Computed values

At the WC level, the neutral vacancy (VSi) (site 2 of 2) in R8 silicon (32-atom cell, from the pure elements) shows a formation energy of 2.44 eV. At the DFT-PBEsol level, a (010)-oriented Au<sub>3</sub>Pt surface [C2/m, No. 12] (8.5 Å film) shows a mean distance to the nearest neighbour of 2.754 Å, a distance between the film's outermost nuclei of 7.048 Å and a shortest distance between two atoms of 2.665 Å. According to DFT-PBE, the (100) face of baddeleyite (zirconia) (10.1 Å film) (remark: doubtful: it includes the strain energy of another functional's geometry) has a surface energy of 1.44 J/m². As measured, ZrO2 (monoclinic, P21/c) has a mean surface energy of 2.9 J/m² (surface enthalpy, hydrated surface, averaged over facets, calorimetry on nanoparticles). At the DFT-PBEsol level, InBaBO<sub>3</sub>F<sub>2</sub> [P-62c, No. 190] shows a lattice constant a of 5.005 Å and a lattice constant c of 9.677 Å.